Calculated properties

As2Mn3 in C2/m was studied in r²SCAN, where its volume equals 17.1 Å3/atom.